| Compound | Symmetry | Theory | Result | experiment |
|---|---|---|---|---|
| Pd12Au6Sn | R-3 | DFT-r2SCAN | modulus of rigidity 45 GPa; Young's modulus E 123 GPa | - |
| GaInBa2O5 | Imma, No. 74 | DFT-HSE06 | calculated minimum direct band gap 2.91 eV; calculated fundamental gap including spin–orbit effects 2.91 eV | - |
| Sb2TeI | R-3m | r2SCAN+rVV10 | modulus of rigidity 13 GPa; Young's modulus E 34 GPa | - |
| CsCl-type FeSi | - | RPA on RPBE's orbitals, for r2SCAN's lowest face | surface energy in the random phase approximation 1.77 J m-2 | - |
| tetradymite-type Sb2Te2Se | - | r2SCAN+rVV10 | density ρ 6.18 g cm⁻³; energy above the convex hull of competing phases -12 meV/atom; cohesive energy (E_coh) 2.86 eV per atom | - |
| Ir2Al3 | P-3m1 | DFT-r2SCAN | density ρ 10.00 g cm⁻³; energy above the convex hull of competing phases 93 meV/atom; cohesive energy (E_coh) 5.86 eV per atom; density of states at the Fermi energy 0.55 per eV per atom | - |
| AlTa8 | I4/mmm, No. 139 | DFT-r2SCAN | elongation of the Wulff polyhedron 1.06; flatness of the Wulff polyhedron 1; largest {hkl} Wulff area fraction 34.5 %; average surface energy of the equilibrium crystal shape 2.55 J m-2; energy of formation for a particle 5 nanometres in size 0.301 eV per atom; sphericity of the equilibrium crystal shape 0.96 | - |
| zinc blende GaSb | - | QSGW | Eg^dir (QSGW) 1.01 eV | band gap = 0.72 eV (sphalerite) |